Calculated properties

Hf4ZrTiN4 [Pm]
functional: PW91
remark: doubtful: it includes the strain energy of another functional's geometry
mixing energy relative to Hf2ZrN2 and Hf2TiN2 in the P2/m structure: 12.31 meV per atom